Simulation summary

formula	symmetry	theory	remark	HSE06 mean altermagnetic band splitting [eV]
Fe2VS4	Pc	a study of an altermagnet's splitting in HSE06 (with r2SCAN+rVV10's k-mesh correction)	from a coarse k-mesh	0.036
KMnVF6	Imma, no. 74	a study of an altermagnet's splitting in HSE06 (with r2SCAN+U's k-mesh correction)	-	0.064
Mn2TlAsTe	I4mm, no. 107	a study of an altermagnet's splitting in HSE06 (with r2SCAN's k-mesh correction)	-	0.227
Fe2O(AsO4)	I4_1md, no. 109	a study of an altermagnet's splitting in HSE06 (with r2SCAN+U's k-mesh correction)	-	0.163
BaCrF4	I4/mcm, no. 140	a test of r2SCAN+U's magnetic order (no splitting calculated)	-	0.000
Mn3(BO3)2	Pnnm, no. 58	a study of an altermagnet's splitting in HSE06 (with r2SCAN+U's k-mesh correction)	from a coarse k-mesh	0.038
LiFeI4	P-42c, no. 112	a study of an altermagnet's splitting in HSE06 (with r2SCAN+rVV10's k-mesh correction)	-	0.057
PbCu(AsO4)(OH)	Pnma	a test of r2SCAN's magnetic order (no splitting calculated)	-	0.000
TlCuFe2Se4	P4_122, no. 91	a study of an altermagnet's splitting in HSE06 (with r2SCAN+rVV10's k-mesh correction)	from a coarse k-mesh	0.046
Li2Fe3OsO8	Cc	a study of an altermagnet's splitting in HSE06 (with r2SCAN+U's k-mesh correction)	from a coarse k-mesh	0.058
CsMnTcF6	Imma, no. 74	a test of r2SCAN's magnetic order (no splitting calculated)	-	0.000
CuFeSe2	Fmm2, no. 42	a study of an altermagnet's splitting in HSE06 (with r2SCAN's k-mesh correction)	from a coarse k-mesh	0.066
Tl2CuMnFeS4	P4222	a test of r2SCAN+rVV10's magnetic order (no splitting calculated)	-	0.000
gamma-MnO(OH)	P21/c	a test of r2SCAN+U's magnetic order (no splitting calculated)	-	0.000
LiMoF4	I41md	a study of an altermagnet's splitting in HSE06 (with r2SCAN+U's k-mesh correction)	-	0.017
MnFe2O3(OH)3	Pmn2_1, no. 31	a study of an altermagnet's splitting in HSE06 (with r2SCAN+U's k-mesh correction)	from a coarse k-mesh	0.084
FeAsO4	I4_1md, no. 109	a study of an altermagnet's splitting in HSE06 (with r2SCAN+U's k-mesh correction)	from a coarse k-mesh	0.161
Li2FeF5	C2/c, no. 15	a test of r2SCAN+U's magnetic order (no splitting calculated)	-	0.000
CrO2	P41212	a test of r2SCAN+U's magnetic order (no splitting calculated)	-	0.000
CsV2F6	Imma, no. 74	a test of r2SCAN+U's magnetic order (no splitting calculated)	-	0.000
BaRuO3	Cmcm, no. 63	a test of r2SCAN+rVV10's magnetic order (no splitting calculated)	-	0.000
SrRuF5	C2/c, no. 15	a test of r2SCAN's magnetic order (no splitting calculated)	-	0.000
Sr2Co2O5	Pmc2_1, no. 26	a study of an altermagnet's splitting in HSE06 (with r2SCAN+U's k-mesh correction)	from a coarse k-mesh	0.014
LaMn3Rh4O12	Im-3, no. 204	a test of r2SCAN+U's magnetic order (no splitting calculated)	-	0.000